{"formula": "zinc-blende Si0.5Ge0.5", "case": "H_i-O_i, an ordered alloy, charge 0, spin 1/2, about Cs symmetry, nucleus: Ge with 3 Si at 2.38 to 2.39 Å and 1 O at 2.60 Å, with the most spin", "xc": "r2SCAN on HSE06 geometries", "remark": "this charge is never the stable one; the isotropic part lacks core polarization", "⁷³Ge isotropic HF parameter a [MHz]": -107, "b(⁷³Ge) (hyperfine tensor with A∥ = a + 2b) [MHz]": -22.3}
{"formula": "HfSiO4", "sg": "I41/amd, #141", "case": "Ge_Hf, charge -1, spin 1/2, about C2v symmetry, nucleus: Ge with 6 O at 2.07 to 2.20 Å, part of the defect and with the most spin", "xc": "DD-PBE0 on HSE06 geometries", "remark": "this charge is never the stable one; the isotropic part lacks core polarization", "⁷³Ge isotropic HF parameter a [MHz]": -1650, "b(⁷³Ge) (hyperfine tensor with A∥ = a + 2b) [MHz]": -3.76}
{"formula": "alpha-quartz GeO2", "sg": "P3121", "case": "vacancy of O next to interstitial H, charge 0, spin 1/2, about C1 symmetry, nucleus: Ge with 3 O at 1.79 to 1.81 Å, with the most spin", "xc": "DD-PBE0 on HSE06 geometries", "remark": "this charge is never the stable one; the isotropic part lacks core polarization", "⁷³Ge isotropic HF parameter a [MHz]": -702, "b(⁷³Ge) (hyperfine tensor with A∥ = a + 2b) [MHz]": -13.3}
{"formula": "diamond-cubic Ge", "case": "Va_Ge, at the measured lattice, charge -1, spin 1/2, about Cs symmetry, nucleus: Ge with 4 Ge at 2.45 to 2.47 Å, 4.2 Å from the atom with the most spin, mean of 2 alike", "xc": "HSE06", "remark": "probably depends on the cell's size; sensitive to the k-mesh; rough, as it's sensitive to the k-mesh; the isotropic part lacks core polarization", "⁷³Ge isotropic HF parameter a [MHz]": -6.86, "b(⁷³Ge) (hyperfine tensor with A∥ = a + 2b) [MHz]": -2.34}
{"formula": "m-ZrO2", "case": "Ge_Zr, charge -1, spin 1/2, about C1 symmetry, nucleus: Ge with 3 O at 1.84 to 1.87 Å, part of the defect and with the most spin", "xc": "r2SCAN on HSE06 geometries", "remark": "this charge is never the stable one; the isotropic part lacks core polarization", "⁷³Ge isotropic HF parameter a [MHz]": -1032, "b(⁷³Ge) (hyperfine tensor with A∥ = a + 2b) [MHz]": -15.3}
{"formula": "alpha-Al2O3", "case": "Ge_Al, charge -2, spin 1/2, about C3 symmetry, nucleus: Ge with 3 O at 2.05 Å, part of the defect and with the most spin", "xc": "PBEsol on HSE06 geometries", "remark": "this charge is never the stable one; the isotropic part lacks core polarization", "⁷³Ge isotropic HF parameter a [MHz]": -3.33, "b(⁷³Ge) (hyperfine tensor with A∥ = a + 2b) [MHz]": -40.8}
{"formula": "wurtzite AlN", "sg": "P63mc", "case": "Ge on Al's site, charge 0, spin 1/2, about Cs symmetry, nucleus: Ge with 4 N at 1.97 to 2.00 Å, part of the defect and with the most spin", "xc": "DD-PBE0 on HSE06 geometries", "remark": "this charge is never the stable one; the isotropic part lacks core polarization", "⁷³Ge isotropic HF parameter a [MHz]": -589, "b(⁷³Ge) (hyperfine tensor with A∥ = a + 2b) [MHz]": -7.94}
{"formula": "diamond cubic Si", "case": "Ge_Si-Co_i, charge +1, spin 1, about C2v symmetry, nucleus: Ge with 4 Si at 2.39 to 2.43 Å and 1 Co at 2.77 Å, part of the defect, 2.77 Å from the atom with the most spin", "xc": "PBEsol on HSE06 geometries", "remark": "the isotropic part lacks core polarization", "⁷³Ge isotropic HF parameter a [MHz]": -2.87, "b(⁷³Ge) (hyperfine tensor with A∥ = a + 2b) [MHz]": 0.47}
{"formula": "β-Si3N4", "case": "Ge_Si-O_i, charge -1, spin 1/2, about C1 symmetry, nucleus: Ge with 4 N at 1.82 to 1.83 Å, part of the defect, 2.71 Å from the atom with the most spin", "xc": "r2SCAN on HSE06 geometries", "remark": "this charge is never the stable one; the isotropic part lacks core polarization", "⁷³Ge isotropic HF parameter a [MHz]": 0.20, "b(⁷³Ge) (hyperfine tensor with A∥ = a + 2b) [MHz]": -0.18}
{"formula": "alpha-quartz SiO2", "sg": "P3221, #154", "case": "C_O-Ge_Si, charge -1, spin 1/2, about C1 symmetry, nucleus: Ge with 3 O at 1.78 Å and 1 C at 1.82 Å, part of the defect, 1.82 Å from the atom with the most spin", "xc": "DD-PBE0 on HSE06 geometries", "remark": "the isotropic part lacks core polarization", "⁷³Ge isotropic HF parameter a [MHz]": 31.3, "b(⁷³Ge) (hyperfine tensor with A∥ = a + 2b) [MHz]": -1.88}
{"formula": "bixbyite In2O3", "sg": "Ia-3, #206", "case": "Ge_In-F_i, charge +1, spin 1/2, on the In site with 6 O at a mean 2.18 Å, about C1 symmetry, nucleus: Ge with 6 O at 1.86 to 2.00 Å, part of the defect, 1.89 Å from the atom with the most spin", "xc": "PBEsol on HSE06 geometries", "remark": "a lower, rearranged state exists; the isotropic part lacks core polarization", "⁷³Ge isotropic HF parameter a [MHz]": 13.0, "b(⁷³Ge) (hyperfine tensor with A∥ = a + 2b) [MHz]": 0.24}
{"formula": "ordered Hf0.5Zr0.5O2", "sg": "Pc, #7", "case": "Ge_Hf, polar orthorhombic phase, Hf and Zr in alternate (001) planes, charge +1, spin 1/2, about C1 symmetry, nucleus: Ge with 6 O at 1.89 to 1.98 Å, part of the defect, 1.89 Å from the atom with the most spin", "xc": "PBEsol on HSE06 geometries", "remark": "the isotropic part lacks core polarization", "⁷³Ge isotropic HF parameter a [MHz]": 12.4, "b(⁷³Ge) (hyperfine tensor with A∥ = a + 2b) [MHz]": 0.19}